DFT results

crystal	symmetry	system	method	remark	result
F3 K1 Li2	No. 139	-	HSE	-	calculated band gap 9.12 eV
YInI6	-	neutral I vacancy in a sheet, 32-atom cell	GGA-PBEsol	-	electron affinity 4.79 eV
Au	No. 225	substitutional cadmium, sublattice concentration 1/27	r²SCAN	doubtful	density of states within about 0.4 eV of the Fermi level 0.306 states/eV per atom
Ni7 Pt3(110) surface	No. 25	8.4 Å thick film	HISS	-	calculated band gap 0.00 eV
Ag1 Cu2	No. 139	-	r²SCAN	-	density of states within about 0.4 eV of the Fermi level 0.275 states/eV per atom
Al5 As4 In1 P2	No. 6	-	AK13	-	calculated widest gap near the Fermi level 2.248 eV; calculated gap between filled and empty levels 2.248 eV
SrPt2In2	P-1	Ga substituting for In (4-fold site), 1 in 12	HSE	-	density of states within about 0.4 eV of the Fermi level 0.396 states/eV per atom
Al1 Ca1 Ga3	No. 107	neutral gallium antisite on the aluminum site, pure-element reservoirs, 25-atom supercell	LDA	doubtful: it includes the strain energy of another functional's geometry	formation energy -0.19 eV
Sr2Au	Pnnm	(001) surface, 11.2 Å film	GGA-PBEsol	-	work function 2.77 eV
Cd2Zn3S2Se3	R3m	-	GGA-PBEsol	-	elastic constant C13 41.64 GPa; elastic constant C33 113.7 GPa; elastic constant C44 19.79 GPa; Poisson's ratio (Hill average) 0.336; longitudinal speed of sound in a polycrystal 4.249 km/s; transverse speed of sound in a polycrystal 2.114 km/s
In1 N1 Zr2(001) surface	No. 63	4.6 Å thick film	GGA-PBEsol	-	work function 3.47 eV
Ti3CoS6	R-3	neutral Ti vacancy (site 1 of 2), 30-atom cell	r²SCAN+rVV10	-	largest spin moment on one atom 1.728 μB
O3 Sr1 W1	No. 74	-	HSE	-	calculated band gap 0.00 eV
wolframite InTaO<sub>4</sub>	No. 13	platinum substituting for indium, with 12.5% platinum	r²SCAN+D3(BJ)-ATM	-	net spin moment of the cell 1 μB; largest spin moment on one atom 0.572 μB
Al3 Ir2 Mn1	No. 123	-	r²SCAN+rVV10	-	density of states within about 0.2 eV of the Fermi level 0.285 states/eV per atom; spin polarisation near the Fermi level -14.54 %; largest spin moment on one atom 2.982 μB
C2 F1 Sc4	No. 166	-	r²SCAN	-	lattice constant a 3.317 Å; lattice constant c 33.19 Å
Ga7 N2 P5	No. 119	-	r²SCAN	-	formation energy -0.38 eV/atom
Hf1 Ni1 Si2(100) surface	No. 129	3.7 Å thick film	HSE	doubtful: it includes the strain energy of another functional's geometry	surface energy 1.93 J/m2
delta-Pd<sub>2</sub>Al<sub>3</sub>(11-20) surface	No. 164	4.2 Å thick film	r²SCAN	-	surface energy 1.49 J/m2
YRuRh2C	Cmmm	Ir substituting for Rh, 1 in 12	SG4	doubtful: it includes the strain energy of another functional's geometry	substitution energy 0.27 eV
Au1 Pt1 Ti1(001) surface	No. 129	8.5 Å thick film	GGA-PBEsol	-	density of states within about 0.2 eV of the Fermi level 0.939 states/eV per atom
Fe2 O7 P2	No. 12	silicon substituting for phosphorus, sublattice concentration 1/6	HSE	doubtful: it includes the strain energy of another functional's geometry	substitution energy -1.93 eV
Bi1 Li1 Sr1(100) surface	No. 62	8.1 Å thick film	r²SCAN+D4	-	ionization energy 3.83 eV
Co2 Cu1 Ti3(10-10) surface	No. 164	7.2 Å thick film	BEEF-vdW	doubtful: it includes the strain energy of another functional's geometry	surface energy 2.16 J/m2